Fe7Ir3PdNi3 (P4mm) by r²SCAN -> near-Fermi-level density of states (DOS, window half-width ≈ 0.4 eV) 0.916 states/eV per atom, spin polarization around the Fermi energy -37.62 %, highest spin moment of any atom 3.203 μ_B